DFT results

VRu2Pt in P4/mmm
functional: r²SCAN
ħω_p: 5.81 eV
v_F,rms: 4.77 ×10⁵ m/s
bulk resistivity × electron mean free path: 7.61 ×10⁻¹⁶ Ω m²
minimum plasma frequency: 5.22 eV
max. plasma freq.: 6.09 eV
figure of merit ρλ along the optimal transport axis: 7.04 ×10⁻¹⁶ Ω m²

KFeTc2O8 in C2/m
functional: HSE06
maximum absolute local magnetic moment on Fe (atomic-sphere integration): 3.48 μ_B
maximum absolute local magnetic moment on Tc (atomic-sphere integration): 0.21 μ_B